DFT results

Hg2GeTe4 (I-4), -3% biaxial strain in the (100) plane / MACE-MPA-0 (machine-learned potential) / elastic strain energy: 5.833 meV/atom / half-trace of the in-plane stress tensor (compression negative): -0.914 GPa
trigonal TaHf2S2Se4 (P3m1), -1.6% uniaxial strain along [0001] / DFT-HSE06 / mean density of states in a window of roughly ±0.2 eV centred on E_F: 0.204 states/eV per atom